We ran rev-vdW-DF2 on the band of the Si-O stretch of OH bonded to Si (one mode per cell) at the reacting site after the step O-H* + RuCp2 → O-Ru(C5H5)* + CpH on α-cristobalite SiO2(101) with a single-silanol density of 4.9 nm⁻² (1.6 nm² cell) (remark: such values missed their lab check in r2SCAN+rVV10; the product may have lower forms) and found that its ν̃_harm is 893 cm-1.
We ran r2SCAN+rVV10 on the band of the Si-O stretch of O bonded to Hf and Si (one mode per cell) at the reacting site after the step O-H* + SiCl4 → O-SiCl3* + HCl on OH-covered monoclinic HfO2(-111) (2.3 terminal OH nm⁻², 2.3 bridging OH nm⁻²) (1.3 nm² cell) (remark: such values missed their lab check in r2SCAN+rVV10; the product may have lower forms) and found that its ν̃_harm is 911 cm-1 and its harmonic frequency ω of the deuterated analog (D for H) is 908 cm-1.
We ran rev-vdW-DF2 on the band of the rock of SiH2 bonded to two O (mixed with the bend of OH bonded to Ga and Si; one mode per cell) at the reacting site after the step O-SiH2(NHtBu)* + H2O → O-SiH2(OH)* + tBuNH2 (earlier: SiH2(NHtBu)2 binds at O-H and loses NHtBu as tBuNH2) on amorphous InGaZnO4 surface model (OH coverage = 6.9 nm⁻²) (1.2 nm² cell) (remark: such values missed their lab check in r2SCAN+rVV10; one small patch, and a learned potential made the glass; the product may have lower forms) and found that its ν̃_harm is 648 cm-1.
When the band of the symmetric Mo-O stretch of O bonded to three Mo (8 modes per cell) on Mo(110)-(2×1)-O with O in threefold hollows at half-monolayer coverage (1.1 nm² cell) is calculated with r2SCAN+rVV10 (remark: such values missed their lab check in r2SCAN+rVV10), the intensity-weighted harmonic frequency ΣI_iω_i/ΣI_i is 600 cm-1.
We ran r²SCAN on an Al_Ge-N_Ge pair in germanium (Ge) (at the measured lattice, charge -2, Cs symmetry, local vibrational mode: the 5th highest of 5, mainly a stretch of Ge-Al) (remark: the cell may be too small) and found that its ν_harm is 318 cm-1.
When the band of the antisymmetric C-H stretch of CH3 bonded to Si (6 modes per cell) at the reacting site after the step SiMe3(NMe2) → SiMe3* + NMe2* on Ru(0001), with a quarter layer of O in hcp hollows (2×2) (1.0 nm² cell) is calculated with rev-vdW-DF2 (remark: such values missed their lab check in r2SCAN+rVV10; the product may have lower forms), the intensity-weighted harmonic frequency ΣI_iω_i/ΣI_i is 3009 cm-1.
When the band of the antisymmetric C-H stretch of CH3 bonded to N (the higher in wavenumber of 2 such; 3 modes per cell) at the reacting site after the step O-H* + Hf(NMe2)4 → O-Hf(NMe2)3* + HNMe2 on β-Si3N4(0001) covered with OH (6.0 nm⁻²) and NH (6.0 nm⁻²) (1.5 nm² cell) is calculated with PBEsol (remark: such values missed their lab check in r2SCAN+rVV10; the product may have lower forms), the intensity-weighted harmonic frequency ΣI_iω_i/ΣI_i is 3016 cm-1.
When the band of the Hf-Cl stretch of Cl bonded to Hf (one mode per cell) at the reacting site after the step O-H* + HfCl4 → O-HfCl3* + HCl on amorphous Al2O3 with 7.2 OH per nm² (1.1 nm² cell) is calculated with r2SCAN+rVV10 (remark: such values missed their lab check in r2SCAN+rVV10; one small patch, and a learned potential made the glass; other bonds also changed, which the equation doesn't show; the product may have lower forms; less sure, as it couples to atoms that were held), the ν̃_harm is 357 cm-1 and the harmonic frequency ω of the deuterated analog (D for H) is 358 cm-1.